the reaction CHNH* → CNH* + H* on Ni/Si-terminated NiSi(010) (axes b < a < c) was studied in rev-vdW-DF2 (remark: this method missed its lab check), where its activation barrier relative to the adsorbed reactant equals 1.28 eV.
One H2 molecule in amorphous SiO2 network (at one cell's lowest site, centred 3.06 Å from the nearest atom of the undisturbed glass, closest contact H to O 2.78 Å) was studied in PBE0-D3(BJ) on r²SCAN+rVV10 geometries (remark: not checked against measurements; a learned potential made the glass), where its solution energy E_sol (gas-phase reference, negative = bound) equals -0.16 eV.
Within r²SCAN+rVV10, tetragonal (P42/nmc) HfO2:Be with Be at a cation-site fraction of 3.12% and compensating V_O at an O-site fraction of 1.56% (clamped to the polar phase's (111) plane at 0% biaxial strain, in its own lowest orientation, one quasi-random Hf31BeO63 cell) (remark: this method missed its lab check; the tetragonal cell is distorted, and is tetragonal only on average; linear only in small fields) is found to have an average clamped static dielectric constant of 40.8, a zero-frequency out-of-plane permittivity, strain-clamped, with the fourfold axis roughly 55° from the film normal of 41.2, a lowest eigenvalue of the clamped static dielectric tensor of 19.3, an intermediate principal clamped static permittivity ε^S of 49.8 and a maximum principal static dielectric constant, strain-clamped of 53.3.
Within scalar-relativistic r²SCAN, an isolated pair of neutral Fe and Pb atoms (lowest electronic state found) is found to have an energy of the highest occupied orbital at an internuclear distance of 1.4 Å of -4.16 eV, an energy of the highest occupied orbital at an internuclear distance of 1.5 Å of -4.37 eV, an energy of the highest occupied orbital at an internuclear distance of 1.6 Å of -4.41 eV, an energy of the highest occupied orbital at an internuclear distance of 1.8 Å of -4.49 eV, an energy of the highest occupied orbital at an internuclear distance of 2 Å of -4.54 eV and an energy of the highest occupied orbital at an internuclear distance of 2.2 Å of -4.42 eV.
Within RPBE//rev-vdW-DF2, *C2H6 → *C2H5 + *H on NiSi2(111) (Si-terminated) is found to have a transition-state energy relative to the gas-phase reactant of 1.90 eV.
chain-C6(ad) → CCCC(ad) + C2(ad) on ruthenium (10-15) (chain-C6: a chain of bare carbon atoms) was studied in r²SCAN+rVV10//rev-vdW-DF2 (remark: not checked against measurements), where its reaction energy for separately adsorbed reactants and products equals -0.83 eV.
Within LAK with a full core hole on r²SCAN geometries, an O atom (neighbours Zn at 1.86 Å (which has 3 O), In at 2.17 Å (5 O), In at 2.21 Å (5 O), Zn at 2.35 Å (5 O)) in amorphous InGaZnO_x (In/Ga/Zn molar ratio 3/1/2) (defect-free, quenched sample 3, 1 eV broadening, energy scale calibrated to ZnO's measured peak) (remark: not checked against measurements; a learned potential made the glass) is found to have an O K-edge XANES peak height (absolute cross section, peak 1 of 3) of 1.10 Mb, an O K-edge XANES peak height (absolute cross section, 2nd of 3 peaks) of 0.64 Mb and a photoabsorption cross-section σ at the 3rd of 3 O K-edge peaks of 0.67 Mb.
An H atom (neighbours Zn at 1.66 Å (which has 3 O), Zn at 1.72 Å (3 O); nearest O at 2.69 and 2.71 Å) at an O vacancy holding one H (charge 0; as H on metal; the missing O was bonded to 5 Zn; nearest metals Zn at 2.0 Å, Zn at 2.2 Å, Zn at 2.2 Å, Zn at 2.4 Å and Zn at 2.4 Å) in amorphous Ga-Zn-O with Ga:Zn = 1:5 was studied in DFT (r2SCAN) (remark: not checked against measurements; a learned potential made the glass; it may ionize in a larger cell; this form is never the stable one in HSE06), where its ¹H Fermi contact hyperfine coupling equals 51.8 MHz, its principal hyperfine parameter Aii of ¹H (smallest in magnitude) equals 48.8 MHz, its principal hyperfine parameter Aii of ¹H (second largest in magnitude) equals 49.2 MHz and its principal value of A(¹H) with the largest magnitude equals 57.3 MHz.
Within ωB97X-D3(BJ), gaseous AlCl3(thf)⁺ (doublet, cation of: trichloro(tetrahydrofuran)aluminium) is found to have a shortest distance from the central aluminum atom to a ligand chlorine atom of 2.044 angstrom, a max. central atom-ligand distance d(Al-Cl) of 2.176 angstrom, a distance between the aluminum and oxygen atoms of 1.802 angstrom, a smallest ∠(Cl–Al–Cl) of 75 degrees, a widest Cl–Al–Cl angle of 125 degrees and a smallest angle subtended at aluminum by its chlorine and oxygen neighbours of 108 degrees.
a 6-atom Au cluster on Ta(110) (unreacted with the surface) was studied in RPBE (remark: the same calculation in r2SCAN+rVV10 missed its lab check), where its energy of the heaped or upright form less the flat-lying form equals 1.48 eV.
the gas-phase dissociative electron attachment e⁻ + SiCl3(dmp) → SiCl2(dmp) + Cl⁻ (dmp: 3-dimethylaminopropyl) was studied in PBE0-D3(BJ)//ωB97X-D3(BJ) (remark: not checked against measurements), where its thermochemical reaction threshold ΔE(0 K) equals 0.85 eV.
the hcp Ru(0001) / L10 TiAl(101) junction (listed from the bottom up, matched at 4:2 surface cells, strained by up to 2.7%, close-packed rows parallel) was studied in LDA + Landauer transport (remark: the same calculation in r2SCAN missed its lab check on sharp joins of pure metals; an idealized interface; its magnetic state is unsure), where its RA equals 1.00 fΩ m², its mean probability of electron backscattering into the lower Ru for incidence from that side equals 67.9 %, its R̄ (incident from the upper TiAl) equals 39.2 % and its Landauer conductance divided by cross-sectional area equals 0.5350 ×10¹⁵ S/m².
an isolated pair of neutral Be and Ca atoms (lowest electronic state found, relative to the separate atoms) was studied in scalar-relativistic CCSD(T) (remark: not checked against measurements; less sure, as one determinant describes the pair poorly), where its V(r = 2.6 Å) equals 0.525 eV and its V(r = 2.8 Å) equals 0.235 eV.
wurtzite GaN with Li on 4.17% of the cation sites and P on 4.17% of the cation sites (stress-free, one quasi-random Ga44Li2P2N48 cell) was studied in r²SCAN+rVV10, where its effective coordination number (ECN) of N equals 3.8 and its average first-shell bond length of N equals 1.917 angstrom.
Within hybrid DFT (HSE06), Mn at the C position in 4H-carborundum in P6_3mc, hexagonal (at the 2a Wyckoff position with 4 Si nearest neighbours, average distance 1.89 Å) is found to have a d_min(Mn–Si), q = -1 of 2.05 angstrom and a Mn dopant offset from the lattice site at q = -1 of 1.09 angstrom.
Within hybrid DFT (HSE06), an interstitial W atom (W_i) in monoclinic HfO2 in P2_1/c, monoclinic (charge -1, spin 1/2, about C1 symmetry, nucleus: W with 5 O at 2.11 to 2.28 Å and 2 Hf at 2.55 to 2.58 Å, part of the defect and with the most spin) (remark: transition-metal guests' couplings missed their lab check; the orbital term is left out, and may be large; the isotropic part lacks core polarization; in a test radical the isotropic part was over 25% off the all-electron value) is found to have an axial part b of the tungsten-183 hyperfine interaction (A∥ = a_iso + 2b) of -23.1 MHz.